Simulation summary

crystal; space group; functional; result
CeReRuB6; Imm2; DFT (r2SCAN); "ρ_calc 9.00 g/cm^3; energy relative to competing phases 78 meV/atom; cohesive energy Ec 6.60 eV/atom; density of states at the Fermi level 0.43 per eV per atom"
Ta2NdRbO6; No. 123; DFT (r2SCAN); "ρ_calc 6.90 g/cm^3; energy relative to competing phases 158 meV/atom; density of states at the Fermi level 0.19 per eV per atom"